DFT results

Compound  Case  Method  Remark  Result
amorphous Ga-Zn oxide (Ga:Zn = 1:2)  O atom (bonded to 1 Ga and 3 Zn; 2.60 Å from the defect) at an O vacancy holding one H (charge -1; as H on metal; the missing O was bonded to 4 Zn; nearest metals Zn at 1.8 Å, Zn at 1.8 Å, Zn at 2.0 Å, Zn at 2.2 Å and Ga at 3.1 Å)  r2SCAN  such values missed their lab check; a learned potential made the glass; it may ionize in a larger cell; metals trap two of the electrons, and in HSE06 such forms are almost never as stable as charge +1  oxygen-17 quadrupolar coupling C_Q 2.54 MHz; asymmetry ηQ of the quadrupole coupling tensor 0.85
non-crystalline In-Zn oxide of metal composition In:Zn = 1:3  O atom (bonded to 4 Zn; 3.77 Å from the defect) at an O vacancy with one H 3.2 Å away (charge -1; as H on metal; the missing O was bonded to 4 Zn; the metals nearest to the vacant site are Zn at 1.5 Å, Zn at 1.6 Å, Zn at 2.0 Å, Zn at 2.7 Å and Zn at 3.2 Å)  r2SCAN  such values missed their lab check; a learned potential made the glass; it may ionize in a larger cell; metals trap two of the electrons, and in HSE06 such forms are almost never as stable as charge +1  oxygen-17 quadrupolar coupling C_Q 2.45 MHz; asymmetry ηQ of the quadrupole coupling tensor 0.76
amorphous In-Ga oxide (In:Ga = 3:1)  O atom (bonded to 1 In and 2 Ga; 3.87 Å from the defect) at an O vacancy with one H 3.6 Å away (charge -1; as H on metal; the missing O was bonded to 3 In and 1 Ga; the metals nearest to the vacant site are Ga at 1.3 Å, In at 1.7 Å, In at 2.6 Å, In at 2.6 Å and In at 3.7 Å)  r2SCAN  such values missed their lab check; a learned potential made the glass; metals trap two of the electrons, and in HSE06 such forms are almost never as stable as charge +1  oxygen-17 quadrupolar coupling C_Q 5.80 MHz; asymmetry ηQ of the quadrupole coupling tensor 0.29
non-crystalline In-Zn oxide of metal composition In:Zn = 1:2  O atom (bonded to 1 In and 3 Zn; 2.34 Å from the defect) at an O vacancy holding one H (charge +1; as H on metal; the missing O was bonded to 5 Zn; nearest metals Zn at 1.9 Å, Zn at 2.0 Å, Zn at 2.1 Å, Zn at 2.4 Å and Zn at 2.5 Å)  LAK on r²SCAN geometries  such values missed their lab check; a learned potential made the glass  oxygen-17 quadrupolar coupling C_Q 2.95 MHz